Simulation summary

According to HSE06, MnP-type ZrTe has a Debye temperature derived from elastic moduli of 303.5 K.

According to PBEsol, Au3Ag7 in C2/m has a Debye temperature derived from elastic moduli of 212.4 K.

According to PBEsol, Sc4CSe3 in Cmmm has a Debye temperature derived from elastic moduli of 464.7 K.

According to SevenNet-0 (machine-learned potential), Ba2Cu2SO3 in Fmmm has a Debye temperature derived from elastic moduli of 338.2 K.

According to PBEsol, Sc3Zn7Ga2 in C2/m has a Debye temperature derived from elastic moduli of 370.1 K.

At the SevenNet-l3i5 (machine-learned potential) level, Hf9Ta2NbO3 in P-3m1 shows a Debye temperature derived from elastic moduli of 229.2 K.

At the PBEsol level, KSeO4 in P-1 shows a Debye temperature derived from elastic moduli of 221.7 K.

According to r2SCAN, Sc3AlO in Pmmm has a Debye temperature derived from elastic moduli of 480.5 K.

According to r2SCAN, Au4Cu2Li3 in C2/m has a Debye temperature derived from elastic moduli of 222.5 K.

According to SevenNet-l3i5 (machine-learned potential), ZrSiGe in Pm has a Debye temperature derived from elastic moduli of 399.3 K.

According to PBEsol, CaLaAgTe3 in Cmcm has a Debye temperature derived from elastic moduli of 143.3 K.

At the SevenNet-l3i5+D3(BJ) (machine-learned potential) level, Ba2SrSi3O9 in R-3m shows a Debye temperature derived from elastic moduli of 566.6 K.